Simulation summary

formula  case  theory  remark  ¹¹⁵In isotropic hyperfine coupling constant [MHz]  ¹¹⁵In A-tensor principal value (smallest by absolute value) [MHz]  second-strongest principal hyperfine coupling to the indium-115 nucleus [MHz]  largest-magnitude eigenvalue of the In-115 hyperfine matrix [MHz]
low-density non-crystalline InGaZnO4 (mass density 5.53 g/cm³)  In atom (neighbours O at 2.11, 2.14, 2.18 and 2.24 Å; H at 1.85 Å; nearest metal Zn at 2.82 Å; 1.85 Å from the defect) at an O vacancy holding one H (charge 0; as H on metal; the missing O was bonded to 2 In and 1 Ga; nearest metals In at 1.7 Å, In at 2.1 Å, Ga at 2.9 Å, Zn at 3.0 Å and Ga at 3.1 Å)  HSE06 on r2SCAN geometries  not checked against measurements; a learned potential made the glass; it may ionize in a larger cell; this method's Ga and In couplings were 30 to 70% too small in two measured radicals; the isotropic part lacks core polarization; this form is never the stable one in HSE06  22.3  -6.7  -14.6  88.3
amorphous In-Ga-Zn oxide (In:Ga:Zn = 5:1:6)  In atom (neighbours O at 2.04, 2.11 and 2.11 Å; nearest metal Zn at 2.97 Å; 1.75 Å from the defect) with the most spin in its sphere at an O vacancy holding one H (charge 0; as H on metal; the missing O was bonded to 2 In and 2 Zn; nearest metals In at 1.7 Å, In at 2.1 Å, Zn at 2.5 Å, Zn at 2.7 Å and Zn at 2.9 Å)  HSE06 on r2SCAN geometries  not checked against measurements; a learned potential made the glass; it may ionize in a larger cell; this method's Ga and In couplings were 30 to 70% too small in two measured radicals; the isotropic part lacks core polarization; this form is never the stable one in HSE06  4558  4455  4458  4763